Simulation summary

At the LAK on r2SCAN geometries level, an O atom (bonded to 1 In, 2 Ga and 1 Zn; to 1 In, 1 Ga and 1 Zn without the defect; 3.83 Å from the defect) at interstitial H (charge -1; as a hydroxyl; nearest metals Ga at 2.4 Å, Zn at 2.7 Å, In at 2.7 Å, Ga at 2.9 Å and Ga at 3.0 Å) in amorphous InGaZnO$_4$ (a-InGaZnO$_4$) (remark: such values missed their lab check; a learned potential made the glass; metals trap two of the electrons, and in HSE06 such forms are almost never as stable as charge +1; includes a lasting rearrangement of the glass; the sign means little, as η is near 1) shows a ¹⁷O quadrupole coupling constant (C_Q) of -1.59 MHz.

At the r2SCAN+rVV10 level, N,N'-dimethyl-2,4-pentanediimine (enamine) adsorbed on bare Cu(111) (coverage 1.14 per nm², intact) shows a deformation energy of the surface of 0.14 eV, a molecular deformation energy on adsorption of 0.35 eV, an interaction energy of the deformed adsorbate and surface of -1.95 eV and a nonlocal vdW term of the adsorption energy of -0.82 eV.

At the DFT-PBEsol level, the band of the rock of CH3 bonded to Si (mixed with the motion of the slab's own bonds; 16 modes per cell) on α-cristobalite SiO2(101) with 4.9 Si-CH3 per nm² (1.6 nm² per periodic cell) (remark: not checked against measurements; less sure, as it couples to atoms that were held) shows an integrated IR absorption intensity per cell, polarised along the surface normal of 220 km/mol.

According to DFT-r2SCAN, the Σ33 (118)[1-10] STGB in FCC Al (remark: not checked against measurements) has a W$_{sep}$ (work of separation) of 1.61 J m-2.

According to HSE06 + one-dimensional multiphonon theory, the point defect Ta$_{i}$ in monoclinic HfO$_2$ (net magnetization 0 μB (q = +3), 1 μB (q = +2)) (remark: the spin is unsure; a lower electronic state was found; other routes probably dominate; such values missed their lab check badly, and real capture can be far faster) has a direct multiphonon-emission cross section for conduction-band electron capture at room temperature, q = +3 of 5e-18 cm², a direct multiphonon-emission cross section for conduction-band electron capture at 150 K, q = +3 of 1.4e-18 cm², a direct multiphonon-emission cross section for conduction-band electron capture at 450 K, q = +3 of 2.3e-17 cm², an electron capture coefficient C$_n$ at room temperature by direct multiphonon capture, initial charge state +3 of 4.6e-11 cm³/s and an E$_σ$ for electron capture near 300 K, initial charge state q = +3 of 0.08 eV.

At the DFT-HSE06 level, O vacancy in the vicinity of the a-SiO$_2$/a-Al$_2$O$_3$ interface (a-Al$_2$O$_3$ side, 4.4 Å from interface 1, site with 3 Al nearest neighbors) (remark: one site in one model; a metastable level; includes a wider rearrangement of the stack; this method missed its lab check) shows a +1/0 trap level above the valence band edge of amorphous Al$_2$O$_3$ of 3.43 eV, a separation between the amorphous Al$_2$O$_3$ conduction-band edge and the +1/0 trap level, E$_C$ − E$_t$ of 2.00 eV, a +1/0 trap level above the valence band edge of amorphous SiO$_2$ of 3.95 eV and a separation between the amorphous SiO$_2$ conduction-band edge and the +1/0 trap level, E$_C$ − E$_t$ of 3.52 eV.

According to DFT-r2SCAN, chlorine displaced off-center from the aluminum lattice site in Al$_3$Ni (space group Pnma, no. 62) (the 8d Al site) has a relaxation volume in a 192-site supercell of 8.4 Å3, a distance from the point-defect atom to the closest nickel atom of 2.26 Å, a distance of the Cl defect atom from the centre of its site of 0.93 Å and a Bader charge of the Cl defect atom of -1.01 e.

At the DFT-r2SCAN level, P42/nmc Hf$_{0.5}$Zr$_{0.5}$O$_2$ containing 6.25 cation% Y, 6.25 cation% Ga and compensating vacancies on 3.12% of O sites (0 GPa, Hf$_{14}$Zr$_{14}$Y$_2$Ga$_2$O$_{62}$ quasirandom supercell, single configuration) (remark: the same calculation in r2SCAN+rVV10 missed its lab check; the tetragonal cell is distorted, and is tetragonal only on average; the cell is held, and may deform if free) shows a mean static dielectric constant at fixed strain of 33.6, a lowest principal static dielectric constant at constant strain of 21.4, an intermediate principal clamped static permittivity ε^S of 38.2 and a highest principal static k value at fixed strain of 41.1.